Calculated properties

Q: What does r2SCAN ΔSCF on r2SCAN+rVV10 geometries give for an N atom (in Cl3H5HfN3Ti; bonded to 2 H and Hf; donating an H bond to N) of the adsorbed product of the step Hf-N-H* + TiCl4 → Hf-N-TiCl3* + HCl (earlier: HfCl4 binds at N-H and loses Cl as HCl, then NH3 replaces the grafted group's Cl with NH2, releasing HCl (three times)) on β-Si<sub>3</sub>N<sub>4</sub>(0001) slab terminated by 6.0 NH<sub>2</sub> and 6.0 NH per square nanometer of surface (coverage 0.67 per nm²) (remark: its lab check passed, but had no case like this; the product may have lower forms)?
A: The N 1s binding energy (referenced to the vacuum level of the adsorbate-free surface, calibrated to one measured line) is 401.02 eV, the N 1s CLS relative to the substrate component is 0.60 eV, the N 1s BE shift from the substrate line (initial-state part only) is 0.07 eV and the final-state component of the N 1s CLS (referenced to the substrate line) is 0.53 eV.

Q: What does PBEsol ΔSCF on r2SCAN+rVV10 geometries give for an N atom (in C12H33HfN4; bonded to 2 C and Hf; one of 3 alike) of reacted Hf(NEtMe)4 (turned into C12H33HfN4 (with H from the slab, on O)) on OH-terminated amorphous HfO<sub>2</sub> (6.7 OH nm⁻²) (coverage 0.42 per nm²) (remark: its lab check passed, but had no case like this; one small patch, and a learned potential made the glass; other products may be lower)?
A: The N 1s binding energy (referenced to the vacuum level of the adsorbate-free surface, calibrated to one measured line) is 401.73 eV.